Calculated properties

According to MACE-MPA-0 (machine-learned potential), Al$_2$Si$_2$O$_7$ [#14] has a bulk modulus of 135 GPa.
According to r2SCAN meta-GGA, the Ca-Cr-In compound CaCr$_2$In$_4$ [#139] (remark: not the ground state) has a bulk modulus of 53 GPa.